First-principles data

Crystal	System	Method	Remark	Result
low-cristobalite SiO2(101) carrying 4.9 single silanol (≡Si–OH) sites per nm²	etch step (*O)3Si(NH2) + HF(g) + H2O(g) → (*O)2SiF(NH2) + *OH + H2O(g) (HF breaking the Si-O back bond, with H2O as the proton's relay), simulation box with 1.63 nm² in-plane area	HSE06-D3(BJ)//r2SCAN+rVV10 with a CCSD(T) cluster correction	r2SCAN+rVV10 missed its lab check on barriers; a better way to the gas may need less	overall barrier height (greatest energy of any state above any preceding one, desorption steps included) 1.51 eV
Ti at the Mo(110)/TiN(111) coincidence interface with N-terminated TiN	1 solute per 0.98 nm², 14:13 surface unit cell match, twist angle 0.8°, TiN strain 0.2% and -2.7%	r²SCAN	this method missed its lab check; an idealized interface, with no sites tried inside the TiN; the fracture surfaces are metastable	Rice-Wang ΔW_sep per solute, solute retained on the cleaved Mo surface (< 0 embrittling) 1.12 eV; change in work of separation per area for cleavage that leaves the solute on molybdenum 0.18 J m-2